Simulation summary

crystal & space group & case & functional & γ$_{avg}$ [J m-2] & mean direction-averaged surface stress (tensile positive) [N/m] \\
\hline
Ba$_{2}$In$_{3}$Sn & Cm & (100) surface, outermost layer a half-occupied layer of Ba, subsurface In and, on the other side, outermost layer a half-occupied layer of Ba, subsurface Ba and In & r2SCAN & 0.59 & 0.1 \\
CsSbClF$_{3}$ & I-42m & (112) surface, outermost layer a half-occupied layer of Cl, subsurface 2 Cs and, on the other side, outermost layer a half-occupied layer of Cl, subsurface Cs & r2SCAN & 0.14 & 0.1 \\
Fe3NiN & Pm-3m & (100) surface, ending in FeNi over Fe2N and, on the other side, ending in Fe2N over FeNi & r2SCAN & 1.80 & 1.4 \\
Ca$_{3}$ScAl$_{8}$ & R3m & (0001) surface, outermost layer a half-occupied layer of Ca, subsurface 3 Al and Sc and, on the other side, outermost layer a half-occupied layer of Ca, subsurface Al, Ca, 3 Al and Ca & r2SCAN & 1.02 & 1.2 \\
Zr$_{4}$Ir$_{2}$N & Fd-3m & (100) surface, outermost layer a half-occupied layer of Zr, subsurface Zr & r2SCAN & 2.16 & 2.0 \\
MnCu7 & Fm-3m & (110) surface, ending in 4 Cu over MnCu3 and, on the other side, ending in MnCu3 over 4 Cu & r2SCAN & 1.74 & 1.7 \\
GeVO2 & R-3m & (10-11) surface, ending in Ge over O and, on the other side, ending in O over V & r2SCAN & 0.85 & -0.5 \\
Pd$_{25}$Ge$_{9}$ & P-3 & (0001) surface, outermost layer 3 Pd, subsurface Ge and, on the other side, outermost layer 3 Pd, subsurface 2 Pd & r2SCAN & 1.47 & 2.8 \\
Fe$_{7}$Al$_{2}$ & P-3m1 & (10-10) surface, outermost layer 3 Fe, subsurface Fe$_{2}$Al and, on the other side, outermost layer Fe$_{2}$Al, subsurface Fe$_{2}$Al & r2SCAN & 2.49 & 1.0 \\
CaCr$_{2}$Al$_{20}$ & Fd-3m & (100) surface, outermost layer 4 Al, subsurface Al and, on the other side, outermost layer 2 Al, subsurface CaAl$_{4}$ & r2SCAN & 1.08 & 2.4 \\
cubic perovskite CsHgF$_{3}$ & Pm-3m & (100) surface, outermost layer CsF, subsurface HgF$_{2}$ and, on the other side, outermost layer HgF$_{2}$, subsurface CsF & r2SCAN & 0.29 & 0.0 \\
V$_{4}$Co$_{5}$Sb$_{5}$ & I-4 & (312) surface, outermost layer Co, subsurface V$_{4}$Co$_{3}$Sb$_{4}$ and, on the other side, outermost layer CoSb, subsurface V$_{4}$Co$_{3}$Sb$_{4}$ & r2SCAN & 1.87 & 1.5 \\